With a learned potential, quasi-harmonic to first order, on a structure that the potential relaxed and DFT didn't, we obtain for Gd2Ni3B6 (Cmmm, no. 65) a mean linear thermal expansion at 300 K by a learned potential of 8.1 10⁻⁶/K, a mean linear thermal expansion from 300 to 1000 K by a learned potential of 9.6 10⁻⁶/K, a mean Grüneisen parameter at 300 K by a learned potential of 1.51, a thermal pressure coefficient at 300 K by a learned potential of 4.33 MPa/K, a thermal expansion along a at 300 K by a learned potential of 7.2 10⁻⁶/K and a thermal expansion along b at 300 K by a learned potential of 4.7 10⁻⁶/K.
Calculations on Li2CrO2F (P-3m1, no. 164) with a learned potential, quasi-harmonic to first order, on a structure that the potential relaxed and DFT didn't yield a mean linear thermal expansion at 300 K by a learned potential of 18.1 10⁻⁶/K, a mean Grüneisen parameter at 300 K by a learned potential of 1.60, a thermal pressure coefficient at 300 K by a learned potential of 5.92 MPa/K, a thermal expansion along a at 300 K by a learned potential of 13.9 10⁻⁶/K, a thermal expansion along b at 300 K by a learned potential of 13.9 10⁻⁶/K and a thermal expansion along c at 300 K by a learned potential of 26.5 10⁻⁶/K.